Computed values

## As₄TeSe₃Cl₄ (space group #1)
PET-OMat-S+D3(BJ) (machine-learned potential) results
G_Hill: 10.63 GPa
polycrystalline Young's modulus (Hill): 27.75 GPa
highest zone-center phonon frequency of the computed cell: 263.6 cm⁻¹
Hill-averaged Poisson ratio: 0.305

## CuAt (space group #216)
hybrid DFT (HSE06) results
ΔE_f: -0.48 eV atom⁻¹

## Sr3CaCl8 (space group Pm-3m)
rVV10 results
average volume per atom: 27.5 Å3/atom

## AgTlSnCl₅F (space group #1)
DFT (LDA) results
remark: doubtful: it includes the strain energy of another functional's geometry
ΔE_f: -1.18 eV atom⁻¹

## AuIn2Cu2Sb (space group R-3m)
optPBE-vdW results
ΔE_f: -0.04 eV atom⁻¹

## CoNiVSi3 (space group I212121)
DFT (PBEsol) results
ΔE_f: -0.52 eV atom⁻¹

## CsLiZnF₆ (space group #149), +3% shear, axes [112̄0] and [11̄00]
PBEsol+U results
density of states within about 0.2 eV of the Fermi energy: 1.855 states/eV per atom

## La₃RuSb (space group #221)
DFT (PBEsol) results
elastic Debye temperature θ_D: 198.7 K

## Ca3YLu2Rh6 (space group Cmmm)
DFT (PBEsol) results
average volume per atom: 18.8 Å3/atom

## Z-phase TaCrN (space group #129), (001)-plane biaxial strain: -1.5%
DFT (r2SCAN) results
strain along the (001) plane normal: 0.853 %

## TiO₂-II (space group #60), uniaxial strain ∥ [010]: +1.2%
DFT (PBEsol) results
strain-induced change in total energy: 0.940 meV per atom
uniaxial stress σ (positive in tension): 2.463 GPa

## MgRuGe₂O₆ (space group #12), cell parameters taken from MgRuPb₂O₆
DFT (PBEsol) results
remark: without LO-TO splitting
maximum zone-center phonon frequency (no LO-TO splitting): 607 cm⁻¹

## rhombohedral NiF₃ (space group #167)
rMS-RPBEl results
average volume per atom: 11.7 Å3/atom

## Ta₃Sn (space group #223), -1.5% [111] uniaxial strain, lateral dimensions fixed
TPSS results
density of states within about 0.2 eV of the Fermi energy: 1.159 states/eV per atom

## PtS₂Cl₂ (space group #12), uniaxial strain ∥ [010]: +2.4%
PET-MAD-S 1.6+D3(BJ) (machine-learned potential) results
strain-induced change in total energy: 3.102 meV per atom
uniaxial stress σ (positive in tension): 2.027 GPa

## ScAsO₄ (space group #13)
DFT (PBEsol) results
ε(0): 20.0